According to DFT-r2SCAN, Mn at the (10-13)[1-210] symmetric tilt grain boundary of hcp Ru (0.67 nm² per solute atom) (remark: not checked against measurements; the host has moments that may be an artifact) has a free-surface segregation energy from a substitutional site in bulk Ru (negative if bound) (solute left where the cleavage finds it) of -0.92 eV.